DFT (PBEsol) run on polar orthorhombic (Pca21) ZrO₂ with Ge on 6.25% of the cation sites, one Zr₃₀Ge₂O₆₄ quasi-random supercell as a single-domain (001) film, equibiaxial strain of +2%, Voigt axes set with 1 on the long axis and 3 on the polarization vector counted from the fluorite structure (remark: not checked against measurements) finished: e33 = -2.19 C/m², e31 = -2.88 C/m², e32 = -1.99 C/m², e15 = -0.56 C/m², e24 = 0.81 C/m²
DFT (PBEsol) run on wurtzite Al0.83Sc0.17N with O on 6.25% of the anion sites and compensating vacancies on 2.08% of the cation sites, stress-free, one quasi-random Al39Sc8N45O3 cell, single domain (remark: not checked against measurements) finished: e33 = 2.33 C/m², e31 = -0.69 C/m², e15 = -0.29 C/m², e31,f piezoelectric coefficient of a substrate-clamped film = -1.84 C/m²